When an unsupported 6-cation-layer ZrO2 (111) slab cleaved from the monoclinic P21/c phase (clean surfaces, 1 substitutional Ti for Zr in a 49 Å² lateral cell, dopants at the film centre) is calculated with r²SCAN on r²SCAN+rVV10 geometries (remark: not checked against measurements), the energy of solution of rutile TiO2 with formation of monoclinic ZrO2 is 0.357 eV per Ti and the absolute difference in vacuum-level step between the doped and undoped films is 0.20 eV.
We ran DFT-r2SCAN on VN (vanadium mononitride) (Fm-3m) (tensile axis ∥ [110], all other σij = 0) (remark: in r2SCAN the structure is unstable, or nearly so, even before it's strained) and found that its volume strain εV in tension at ε = 45% is 25.0 % and its volume strain εV in tension at ε = 47.5% is 27.0 %.
When monoclinic (P21/c) Hf0.5Zr0.5O2 where La occupies 6.25% of the cation sites and H occupies 3.12% of the anion sites (0 GPa, Hf15Zr15La2O62H2 quasirandom supercell, single configuration) is calculated with DFT (LDA) (remark: not checked against measurements), the ΔE vs. Pca2_1 is -14.9 meV per formula unit.
We ran PBEsol ΔSCF on r²SCAN+rVV10 geometries on a C atom (in C2H6GaO; bonded to 2 H, C and Ga) of the adsorbed product of the step O-GaEt2* + H2O → O-GaEt(OH)* + C2H6 (earlier: GaEt3 binds at O-H and loses Et as C2H6) on hydroxylated β-Ga2O3(010) at a terminal OH coverage of 5.8 nm⁻² and a bridging OH coverage of 5.8 nm⁻² (at a coverage of 0.73/nm²) (remark: its lab check passed, but had no case like this; the product may have lower forms) and found that its C 1s binding energy (referenced to the vacuum level of the adsorbate-free surface, calibrated to one measured line) is 289.48 eV.
We ran DFT-r2SCAN on an excess oxygen atom in a-Zr41Si11N48 (in one cell, at the most stable site, with nearby atoms Si 1.71, Zr 2.16, Zr 2.17 Å away, without zero-point energy) (remark: not checked against measurements; the glass itself settled at a site, which makes this unsure; a site's energy may be too low, if the glass itself settled; a most stable site has a host atom moved to another place, and a lower one may have been missed; a learned potential made the glass) and found that its absorption energy per atom at the most stable site relative to triplet-state O2 gas is -5.48 eV.
When Ni at the Σ9 (221)[1-10] symmetric tilt grain boundary in fcc Rh (1.15 solute atoms per nm²) is calculated with RPBE (remark: the same calculation in r2SCAN missed its lab check), the most negative segregation energy among the sites, from the most stable site in bulk Rh (negative = attractive) is -0.10 eV.
When adsorbed Al(CH3)I splitting into adsorbed AlI and CH3 on θ-CuAl2(101) (Al/Cu-terminated) is calculated with r²SCAN+rVV10//rev-vdW-DF2 (remark: the same calculation in rev-vdW-DF2 missed its lab check), the activation energy from the adsorbed reactant is 0.71 eV.
When V(O)–Si(Y) in C-type yttria (charge +3, C1 symmetry, local vibrational mode: the 4th highest of 4, mainly a stretch of O-Si) is calculated with DFT-r2SCAN (remark: its lab check passed, but had no case like this), the isotopic shift Δν in the harmonic approximation (³⁰Si relative to ²⁸Si at the Si atom of the defect) is -4.2 1/cm and the ¹⁶O → ¹⁸O isotope shift of the harmonic frequency for an O atom 1.68 Å from the defect Si atom is -20.0 1/cm.
We ran DFT-r2SCAN on off-center N on Cu's site in CuAl (C2/m) (the 4i Cu site whose nearest neighbor is Al at 2.38 Å, cell with β = 125°) (remark: another form may be the real one; another form has nearly the same energy) and found that its relaxation volume in a 240-site supercell is -1.8 Å3 and its off-center displacement of the N defect atom is 1.45 angstrom.
We ran DFT-PBEsol on the solute W on the (0001) surface of Ru (P63/mmc) (unreconstructed, with the A step (close-packed, with a square microfacet), on the vicinal (01-19) surface with terraces 10.5 Å wide on average, between A and B steps in turn, one W per 8.1 Å of step, with W in place of a top-layer Ru atom in the terrace's middle) and found that its Δz above the unrelaxed top layer of the terrace is -0.05 angstrom and its shortest W-Ru interatomic distance is 2.57 angstrom.
We ran TASK on r²SCAN+rVV10 geometries on MoS2 (2H polytype, P63/mmc) containing 5.8×10²⁰ Cl atoms per cm³ on 1.56% of its S lattice sites (bulk van der Waals crystal, ordered neutral dopants, lattice fixed at undoped-host r2SCAN+rVV10 values, m (Cs) site, without spin-orbit coupling) (remark: not checked against measurements; another form is close in energy, and other methods may prefer it) and found that its chlorine character of the conduction band edge is 0.9 % and its minority-spin CBM minus majority-spin CBM is -0.004 eV.
We ran DFT-r2SCAN on an In atom (bonded to 6 O; 3.85 Å from the defect) at an O vacancy (charge 0; the missing O was bonded to 4 In; nearest metals In at 1.9 Å, In at 2.2 Å, In at 2.3 Å, In at 2.7 Å and In at 3.9 Å) in amorphous 4:1:1 indium-gallium-zinc oxide (remark: not checked against measurements; a learned potential made the glass; with the core hole its sign may differ) and found that its initial-state In 1s core-level binding energy shift relative to the In average in the defect-free film is -0.22 eV and its In 1s binding energy shift in the initial-state approximation, relative to the same atom without the defect is 0.06 eV.
We ran PBEsol on HSE06 geometries on F(O)–Al(Ti) in anatase (titania) (charge +1, spin 1/2, about C1 symmetry, nucleus: Ti with 6 O at 1.88 to 2.28 Å, 2.28 Å from the atom with the most spin) (remark: a lower, rearranged state exists) and found that its A_iso(⁴⁷Ti) is 1.59 MHz, its ⁴⁷Ti anisotropic hyperfine coupling b (A∥ = a + 2b) is -0.06 MHz, its e²qQ/h of ⁴⁷Ti is 22.7 MHz and its ∫(ρ↑ − ρ↓) dV over the atom's Voronoi cell is -0.011 electrons.
We ran DFT-r2SCAN on H(i)–S(O) in baddeleyite-type hafnia (oxygen site having 3 hafnium neighbours, mean distance 2.08 Å, excess of spin-up over spin-down worth 1 μB at charge 0 and 0 μB at charge -1) (remark: one charge is never the lowest (negative U); the host also self-traps holes; such values missed their lab check) and found that its 0 K emission peak width (FWHM) for capture of a VBM hole by the -1 charge state is 0.46 eV.
We ran optB88-vdW//rev-vdW-DF2 on the bond-breaking step that turns adsorbed SiHCH3 into adsorbed SiCH3 plus hydrogen adatom on Si/Ti-terminated Ti5Si3(0001) (remark: not checked against measurements; the program warned about an electronic state) and found that its reaction energy with each species adsorbed separately is -0.80 eV.
We ran rev-vdW-DF2 on the band of the symmetric Ru-C stretch of CH bonded to two C and Ru (one mode per cell) at the reacting site before the step O-Ru(C5H5)* + HCOOH → O-Ru(O2CH)* + CpH (earlier: RuCp2 binds at O-H and loses Cp as CpH) on alpha-cristobalite SiO2 (101) surface carrying 4.9 × 10¹⁴ single silanols/cm² (A_cell = 1.6 nm²) and found that its bond length averaged over the stretching bonds is 2.126 angstrom.
When S(As)–Ga(As) in zinc-blende gallium(III) arsenide (q = 0, point group Cs) is calculated with RPBE at r²SCAN's lattice, the mean bond length d_S–Ga from the defect S to its 4 nearest Ga atoms (64-atom host supercell, 1×1×1 k-mesh) is 2.472 angstrom.
We ran HSE06-D3(BJ)//r²SCAN+rVV10 on the reaction Zr* + 4 F* + 2 NMe3(g) → Zr vacancy + ZrF4(NMe3)2(g) at a top Zr atom (originally bonded to 6 F) on beta-ZrF4 (100) (A = 1.54 nm² per surface cell) (remark: not checked against measurements) and found that its overall reaction energy, normalized per atom removed is 1.14 eV.
We ran ωB97M-V/SMD//B3LYP-D4 on the reaction in water of the OH⁻ anion with the silicon nitride model compound SiF3-NHSiF3 to break the Si–N bond (associative attack at 1 molar etchant, with 3 more water molecules included explicitly) (remark: this method missed its lab check) and found that its electronic energy of the post-reactive complex measured from the reactants at infinite separation is -196.0 kJ mol⁻¹.
We ran r²SCAN on HSE06 geometries on the point defect Te(O) in c-indium(III) oxide (charge +1, spin 1/2, about C1 symmetry, nucleus: In with 6 O at 2.16 to 2.21 Å, 5.2 Å from the atom with the most spin) (remark: this charge is never the stable one; the isotropic part lacks core polarization) and found that its ¹¹⁵In isotropic hyperfine constant is 60.5 MHz and its b(¹¹⁵In) (A∥ = a + 2b) is 1.53 MHz.
We ran DFT-PBEsol on the band of the symmetric N-C stretch of CH3 bonded to N (one mode per cell) at the reacting site after the step SiMe3(NMe2) → SiMe3* + NMe2* on Mo(110), with half a layer of O in threefold hollows (2×1) (1.1 nm² cell) (remark: the product may have lower forms) and found that its bond length averaged over the stretching bonds is 1.461 angstrom.
We ran HSE06 (relaxed in HSE06) on oxygen interstitial defect in a-In-Ga-O, In/Ga = 1/5 (site whose q = 0 relaxed structure is a peroxide, cation distances 1.97 Å (Ga) and 2.01 Å (Ga) for one O, 1.95 Å (Ga) and 2.23 Å (In) for the other) (remark: a learned potential made the glass; not checked against measurements, and a related check on crystals missed; the RPA puts such levels lower in energy; one site in one model) and found that its (2-/0) defect level below the bottom of the conduction band is 1.20 eV.
When the elementary step Si3H8(ads) → SiH3SiHSiH3(ads) + H(ads) on CO-precovered (5.7 nm⁻²) δ-Ni2Si(100) with Ni termination, indexed in the b < a < c setting (lateral cell area: 1.05 nm²) is calculated with rev-vdW-DF2 (remark: this method missed its lab check on clean surfaces' barriers), the TS energy vs. gas-phase reactant is -1.05 eV and the transition-state energy relative to that on the clean surface, both referenced to the gas phase is 1.96 eV.
We ran r²SCAN+rVV10 on a hydroxylated tetragonal SrTiO3(001) surface with SrO termination in reconstructed form, carrying OH that bridge two Sr and lattice OH, after 3.3 HF per nm² have adsorbed (A = 1.21 nm² per surface cell) and found that its mean net atomic charge (Bader) of added H with 1 O neighbours is 0.65 e and its average H-O distance for added H with 1 bonded O neighbors is 0.991 angstrom.